Computed values

* beta-Si3N4, interstitial O complexed with interstitial O, total magnetization (μB): 0 for q = 0, 1 for q = -1, metastable minimum for q = 0: HSE06 hybrid DFT (remark: such energies were too low in their lab check) vertical emission energy for radiative capture of an electron by the defect in charge state 0 3.00 eV, E_abs for electron photoemission to the conduction band from q = -1 (vertical) 5.35 eV, Eem^vert (h⁺ capture, initial q = -1) 0.42 eV, vertical photoionisation energy for hole release from charge state 0 2.76 eV
* monoclinic InGaZnO4 (P2/m), Li substitutional on Zn complexed with a N substitutional on O, with an ordered cation distribution, O site with local environment 2 Ga + 2 Zn, mean neighbour distance 2.03 Å, net spin moment 1 μB when the charge is +3 and 2 μB when it is +2, in a metastable geometry when it is +3: HSE06 hybrid DFT (remark: it has rearranged away from the named sites; one charge is never the lowest (negative U); one charge would lose its carrier to a band; such energies were too low in their lab check) vertical emission energy for radiative capture of an electron by the defect in charge state +3 1.57 eV, vertical photoionisation energy for hole release from charge state +3 1.45 eV
* orthorhombic Si2N2O (Cmc21), F substitutional on O, total magnetization (μB): 1 for q = 0, 0 for q = -1, metastable minimum for q = 0: HSE06 hybrid DFT (remark: one charge is never the lowest (negative U); it has rearranged away from the named sites; such energies were too low in their lab check) vertical emission energy for radiative capture of an electron by the defect in charge state 0 0.39 eV, E_abs for electron photoemission to the conduction band from q = -1 (vertical) 5.66 eV, Eem^vert (h⁺ capture, initial q = -1) 0.93 eV, vertical photoionisation energy for hole release from charge state 0 6.20 eV
* diamond cubic Si (Fd-3m), Bi on Si's site next to interstitial Si, net spin 0 μB at charge +1 and 1 μB at charge 0, in a metastable form at charge 0: DD-r2SCAN (remark: such values missed their lab check) vertical emission energy for radiative capture of an electron by the defect in charge state +1 0.17 eV, E_abs for electron photoemission to the conduction band from q = 0 (vertical) 0.32 eV, Eem^vert (h⁺ capture, initial q = 0) 0.83 eV, vertical photoionisation energy for hole release from charge state +1 0.97 eV